Calculated properties

Crystal & Symmetry & Method & λ at the reflectance dip [nm] & Reflectance R(λ$_{dip}$) [%] \\
\hline
Ag$_{3}$HfS$_{4}$ & No. 215 & r2SCAN+rVV10 & 660 & 9 \\